Computed values

Q: What does rVV10 give for an isolated sheet of GaCl [C2/m] (4-layer-thick film)?
A: The cleavage energy E_cl is 0.29 J/m^2.

Task: estimate the PBEsol result for W_Ti in ZrTi2H4 [Fd-3m] (substituted fraction x = 1/16) (remark: doubtful).
Answer: substitutional energy 1.21 eV

Q: What does r2SCAN give for Al_Ge (q = 0) in Ni4AlGe [Pmc21] (24-atom supercell)?
A: The average outward movement of the atoms coordinating the defect site is 0.010 angstrom and the maximum atomic displacement in the host lattice is 0.050 angstrom.

Q: What does r²SCAN+SOC give for Ta3Ni [Pm-3n]?
A: The near-Fermi-level density of states (DOS, window half-width ≈ 0.4 eV) is 0.977 states/eV per atom.

Q: What does optPBE-vdW give for LaCrCl3F3 [Fmm2]?
A: The net magnetic moment μ is 0.38 μB/atom.

Task: estimate the HSE06 result for Sn substituting for Ta in alpha-Ta2C [P-3m1] (1 in 18).
Answer: near-Fermi-level density of states (DOS, window half-width ≈ 0.4 eV) 0.198 states/eV per atom

Q: What does r2SCAN give for the (11-20) surface of Pt2PdTe6 [P-31m] (10.5 Å film)?
A: The mean distance to the closest neighbouring atom is 2.659 angstrom, the geometric slab thickness excluding atomic radii is 9.092 angstrom and the shortest interatomic distance is 2.651 angstrom.

Q: What does HISS give for YHg3 [P63/mmc]?
A: The near-Fermi-level density of states (DOS, window half-width ≈ 0.4 eV) is 0.405 states/eV per atom.

Task: estimate the SCAN+rVV10 result for V_N (q = 0) (next to 3 In and 3 Sc) in YSc3In2N6 [P-3m1] (36-atom supercell, referenced to the pure elements) (remark: doubtful: it includes the strain energy of another functional's geometry).
Answer: energy of formation 2.82 eV

Task: estimate the HSE06 result for Ag2In2GeO6 [C2/m].
Answer: volume 14.7 Å3/atom

Q: What does LDA give for HfZr3Cr2Mn6 [R3m]?
A: The net magnetic moment μ is 0.24 μB/atom.

Q: What does PBEsol give for Nb2Se [C2/m]?
A: The enthalpy of formation is -0.58 eV/atom.